At the r2SCAN level, the (21-31) face of rhombohedral Al3IrZr2 (No. 166) shows a work function Φ of 3.80 eV.

At the DD-RSH-CAM with spin-orbit coupling level, trigonal potassium nickel(IV) periodate (No. 149) shows a calculated DD-RSH-CAM direct–fundamental gap difference E_g,dir − E_g of 0.05 eV.

At the r2SCAN level, orthorhombic perovskite barium metatitanate shows a net magnetic moment μ of 0.00 μB/atom.

According to r2SCAN, orthorhombic Al4IrZn2 (No. 63) has a formation energy from the elements of -0.41 eV atom⁻¹.

At the the study of doping limits (r²SCAN+rVV10, against HSE06's band edges) level, rhombohedral ordered SnTe0.25Se1.75 (No. 160) shows an n-type Fermi-level limit below E_C of -1.19 eV.

According to PBEsol, tetragonal BiTi3 (No. 139) has a formation energy from the elements of -0.12 eV atom⁻¹.

According to r2SCAN, the (110) surface of Ba2GeN2 (P42/mbc) has a surface energy γ of 0.48 J/m2.

At the HSE06 level, monoclinic MgNa2O12P2STi (No. 9) shows a calculated energy gap of 3.84 eV.